Computed values

Q: What does DFT-r2SCAN give for Mg2Ge3O8 (P4332)?
A: The mean atomic volume is 10.8 Å³/atom.

Task: estimate the DFT-r2SCAN result for Ti10GaSb6 (P-31m, trigonal).
Answer: net spin moment 0.00 μB/atom

Q: What does DFT-r2SCAN give for Sr4Ag7Se8 (P3m1, trigonal)?
A: The net spin moment is 0.00 μB/atom.

Task: estimate the DFT-r2SCAN result for LiRuGaSn (F-43m, cubic).
Answer: G-modulus 28 GPa and E-modulus 77 GPa

Task: estimate the DFT-r2SCAN result for (NH4)2CsAgZn4F12 (Pm, monoclinic).
Answer: volumetric mass density 4.62 g/cc, signed distance to the hull of all other phases (positive above) 29 meV atom⁻¹ and cohesive energy Ec 3.51 eV per atom

Task: estimate the DFT-r2SCAN result for T′-La2PdO4.
Answer: formation enthalpy -2.83 eV per atom

Task: estimate the DFT-HSE06 result for Sn2Nb2O7 (P1, triclinic).
Answer: calculated minimum direct energy gap 2.06 eV

Q: What does the study of a defect in HSE06 (with r2SCAN+rVV10's lattice and size correction) give for Se vacancy in Li2CdGeSe4 (I-42m)?
A: The EC − ED (HSE06) is 1.44 eV and the distance of the deepest anion-vacancy transition level from the closest band edge in HSE06 is 1.03 eV.

Task: estimate the r2SCAN+rVV10 result for ThPtPb (F-43m, cubic).
Answer: net spin moment 0.00 μB/atom

Task: estimate the DFT-HSE06 result for TaFeRuAl (P4/nmm, tetragonal).
Answer: calculated minimum direct energy gap 1.02 eV and calculated SOC-corrected band gap 0.98 eV

Task: estimate the DFT-r2SCAN result for HfIr (Cmcm, orthorhombic).
Answer: mean atomic volume 17.7 Å³/atom

Task: estimate the DFT-r2SCAN result for Pd4Cu5Au11 (C2/m).
Answer: volumetric mass density 15.47 g/cc, signed distance to the hull of all other phases (positive above) 32 meV atom⁻¹, cohesive energy Ec 3.72 eV per atom and D(EF) 0.35 per eV per atom